Simulation summary

HISS gives the (112̄0) surface of Co1 F6 Os1 in R3̄ (10.4-Å-thick slab) a calculated band gap E_g of 2.68 eV.
optB88-vdW gives Ge2 Nb3 Si1 Ti3 in P31m a DOS within ~0.4 eV of E_F of 0.802 states/eV per atom.
LDA predicts that selenium incorporated on the sulfur sublattice in N2 S1 Zr3 in P6₃/mmc (1/6 substitution) (remark: doubtful: it includes the strain energy of another functional's geometry) has a substitutional energy of 1.22 eV.
HISS+SOC gives the (112̄0) surface of N2 S1 Th2 in P3̄m1 (8.0-Å-thick slab) a calculated smallest valence-to-conduction band gap at the same k-point of 2.841 eV.
r²SCAN gives a neutral N vacancy in Ti5Al2CN2 in R-3m (40-atom cell) a DOS within ~0.4 eV of E_F of 0.447 states/eV per atom.
BEEF-vdW predicts that scandium incorporated on the zirconium sublattice in Cu4 Mg3 Zr1 in R3̄m (1/4 substitution) (remark: doubtful: it includes the strain energy of another functional's geometry) has a substitutional energy of -0.34 eV.
MACE-MPA-0 (machine-learned potential) gives Ni substituting for W in hP12-WB2 in P63/mmc (1 in 16) a substitutional energy of 1.03 eV.
GGA-PBEsol predicts that the (112̄0) surface of C2 Ge2 Nb3 Ti1 in P3m1 (4.7-Å-thick slab) has a DOS within ~0.2 eV of E_F of 0.485 states/eV per atom.
MACE-MPA-0 (machine-learned potential) predicts that Mg2RhNiSb2 in Ibam has a bulk modulus B_0 of 68 GPa.
HSE gives the (010) surface of Ag1 Al3 Ga4 in C2/m (4.3-Å-thick slab) a calculated band gap E_g of 0.00 eV.
BEEF-vdW predicts that the (010) surface of Co1 Ge1 U1 in Pnma (6.5-Å-thick slab) (remark: doubtful: it includes the strain energy of another functional's geometry) has a surface energy of 1.48 J/m².
GGA-PBEsol predicts that arsenic incorporated on the oxygen sublattice (next to 2 Ge and 1 Si) in Ge1 O4 Si1 in Cmmm (1/32 substitution) has a total spin magnetic moment of the cell of 1 μB and a largest single-site spin moment (m_max) of 0.345 μB.
r²SCAN predicts that the (100) surface of Cu4 Ni4 Rh1 in I4/mmm (7.6-Å-thick slab) has a magnetic moment per atom of 0.42 μB/atom.
GGA-PBEsol gives a (110) film of CoPt2Cu (about 8 Å thick, with Ir for the outermost Co) an avg. NN distance r_NN of 2.592 angstrom, a height difference Δz between the highest and lowest atoms of 5.801 angstrom and a distance from a substituent to the closest unsubstituted atom of the slab of 2.591 angstrom.
HSE gives lead incorporated on the tin sublattice (site 3 of 5) in Ge1 O8 Sn7 in P4mm (1/14 substitution) (remark: doubtful: it includes the strain energy of another functional's geometry) a substitutional energy of 0.24 eV.
rev-vdW-DF2 gives the (0001) surface of Ir3 Nb1 in P6₃/mmc (8.9-Å-thick slab) (remark: doubtful: it includes the strain energy of another functional's geometry) a surface energy of 3.05 J/m².
HSE12s predicts that the (100) surface of tetragonal MoB (6.2-Å-thick slab) has a DOS within ~0.2 eV of E_F of 0.446 states/eV per atom.
GGA-PBEsol predicts that the (100) surface of Al1 Ga2 Ta1 in I4/mmm (7.6-Å-thick slab) has a work function of 4.37 eV.
GGA-PBEsol predicts that B1 C1 Ga2 La6 in Cm (remark: doubtful: the cell and its end members may not have kept one structure) has a mixing energy relative to La₃GaC and La₃GaB in the C2/m structure of 9.889 meV/atom.
HISS predicts that the (001) surface of Po1 Y1 in Fm3̄m (9.4-Å-thick slab) has a DOS within ~0.2 eV of E_F of 0.429 states/eV per atom.
HSE predicts that the (0001) surface of Co4 Ni3 in P6₃/m (5.9-Å-thick slab) has a calculated band gap E_g of 0.00 eV.
HSE gives a (110) film of Sc2NiAl (about 9 Å thick, with Ga for the outermost Al) a work function of 3.58 eV.
HSE predicts that Cs1 K2 Pt2 Rb1 Te4 in C2 has a calculated band gap E_g of 1.66 eV.
HSE predicts that Bi substituting for Te (site 3 of 4) in a sheet of Hf5Se6Te4 (1 in 8) (remark: doubtful) has a work function of 5.35 eV.
MACE-MPA-0 (machine-learned potential) gives Y2Ag2SeSTe2 in Cm a mixing energy relative to YAgSeTe and YAgSTe in the R3̄m structure of 7.700 meV/atom.
HSE gives the (100) surface of RbSrCl2Br in P4/mbm (3.8 Å film) a calculated smallest valence-to-conduction band gap at the same k-point of 5.126 eV.
optB88-vdW gives the (100) surface of Mg7Sn in I4/mmm (11.2 Å film) (remark: doubtful: it includes the strain energy of another functional's geometry) a surface energy of 0.80 J/m².
PET-MAD-S 1.6 (machine-learned potential) predicts that Mo3WTe8 in Pm (remark: doubtful: it includes the strain energy of another functional's geometry) has a ΔH_f of -0.25 eV/atom.
PET-OMat-S (machine-learned potential) gives Mg2BeHg9S6Te6 in Cm a volume of 30.1 Å3/atom.
PET-OMat-S (machine-learned potential) predicts that Pt substituting for Ag (11-fold site) in Au2Ag7 in P-62m (1 in 21) has a substitutional energy of -0.08 eV.
MACE-MPA-0 (machine-learned potential) predicts that Hg substituting for Ag in PtAgF4 in Fmmm (1 in 4) has a substitutional energy of -0.56 eV.
r²SCAN predicts that Ga3 La4 Tl1 in Pmm2 has a DOS within ~0.4 eV of E_F of 0.903 states/eV per atom.